Simulation summary

Within r²SCAN, N occupying the oxygen site in underdense a-InGaZnO4 (ρ = 4.75 g cm⁻³) (O site with Ga–O = 1.86 Å and Zn–O = 1.96, 2.00, 2.07 Å before defect formation) (remark: a learned potential made the glass; not checked against measurements, and a related check on crystals missed; the RPA puts such levels lower in energy; one site in one model; the holes would rather be in the valence band) is found to have a transition level (+/-) below E_c of 1.09 eV.